Simulation summary

Task: estimate the GLLB-SC result for InBF4 (F-43m).
Answer: calculated GLLB-SC direct–fundamental gap difference 0.15 eV

Q: What does GLLB-SC give for InGaS2 (P21/m)?
A: The calculated GLLB-SC direct–fundamental gap difference is 0.00 eV.

Q: What does GLLB-SC give for Na2As2SeS3 (P1)?
A: The calculated GLLB-SC direct–fundamental gap difference is 0.00 eV.

Q: What does GLLB-SC give for the cesium cadmium phosphide CsCd4P3 (P4/mmm)?
A: The calculated GLLB-SC direct–fundamental gap difference is 0.00 eV.

Q: What does GLLB-SC give for AlO(OH) (Pmn21)?
A: The calculated GLLB-SC direct–fundamental gap difference is 0.00 eV.

Q: What does GLLB-SC give for the calcium magnesium tungsten oxide Ca2MgWO6 (P2_1/c)?
A: The calculated GLLB-SC direct–fundamental gap difference is 0.07 eV.